DFT results

CdI4Pb (P4/mmm) by DFT-PBE => lowest optical phonon at the zone centre (negative if imaginary) -67.89 cm⁻¹